| Formula | Space group | System | Method | Calculated band gap E_g [eV] |
|---|---|---|---|---|
| NaCoF6 | R-3, no. 148 | - | DFT (r2SCAN) | 0.00 |
| Pd4Au | Immm | - | HSEsol | 0.00 |
| Rb2LiIrO6 | Fm-3m, no. 225 | - | evGW0@PBEsol | 1.52 |
| PbGe2Br6 | C2/m | - | DD-r²SCANH | 5.52 |
| TiAuZnAl | Pmmm, no. 47 | - | DFT (r2SCAN) | 0.00 |
| Ba2NBr | R-3m, no. 166 | - | hybrid DFT (HSE06) | 1.90 |
| CaZn7O8 | P3m1, no. 156 | (10-10) in-plane biaxial strain of +2.25% | PBEsol+D3(BJ) | 1.09 |
| Lu4SiGe3O14 | R-3m | - | TASK | 5.39 |